DFT results

We ran r²SCAN on a dilute Cu solute in TaNb2N3 (P-62m) and found that its heat of solution of Cu is 2.55 eV, its heat of solution of Cu at saturation is 2.55 eV, its change of volume by one atom of Cu is -2.1 Å³ and its excess of the heat at saturation over that from the element is 0.00 eV. We ran r²SCAN on the dilute limit of Cu doping in N$_{3}$Ti$_{4}$ (I4/mmm, No. 139) and found that its heat of solution of Cu is 2.70 eV, its heat of solution of Cu at saturation is 2.72 eV, its change of volume by one atom of Cu is 11.7 Å³ and its excess of the heat at saturation over that from the element is 0.02 eV. We ran r²SCAN on the dilute limit of Cu doping in C$_{4}$NTi$_{4}$W (P6$_{3}$/mmc, No. 194) and found that its heat of solution of Cu is 2.95 eV, its heat of solution of Cu at saturation is 2.95 eV, its change of volume by one atom of Cu is 1.4 Å³ and its excess of the heat at saturation over that from the element is 0.00 eV. When the dilute limit of Cu doping in Al$_{4}$C$_{14}$Nb$_{4}$Si$_{7}$ (P3m1, No. 156) is calculated with r²SCAN, the heat of solution of Cu is 2.31 eV, the heat of solution of Cu at saturation is 2.47 eV, the change of volume by one atom of Cu is -0.7 Å³ and the excess of the heat at saturation over that from the element is 0.16 eV. When the dilute limit of Cu doping in C$_{4}$HfWZr$_{2}$ (P6$_{3}$mc, No. 186) is calculated with r²SCAN, the heat of solution of Cu is 2.73 eV, the heat of solution of Cu at saturation is 2.73 eV, the change of volume by one atom of Cu is 10.8 Å³ and the excess of the heat at saturation over that from the element is 0.00 eV. When a dilute Cu solute in Ti2VC3 (Immm) is calculated with r²SCAN, the heat of solution of Cu is 2.88 eV, the heat of solution of Cu at saturation is 2.88 eV, the change of volume by one atom of Cu is 9.4 Å³ and the excess of the heat at saturation over that from the element is 0.00 eV. When the dilute limit of Cu doping in B$_{4}$Co$_{4}$Lu (P4$_{2}$/nmc, No. 137) is calculated with r²SCAN, the heat of solution of Cu is 1.03 eV, the heat of solution of Cu at saturation is 1.03 eV, the change of volume by one atom of Cu is 1.6 Å³ and the excess of the heat at saturation over that from the element is 0.00 eV. We ran r²SCAN on the dilute limit of Cu doping in C$_{7}$Ti$_{3}$W$_{4}$ (P3m1, No. 156) and found that its heat of solution of Cu is 3.40 eV, its heat of solution of Cu at saturation is 3.40 eV, its change of volume by one atom of Cu is -0.8 Å³ and its excess of the heat at saturation over that from the element is 0.00 eV.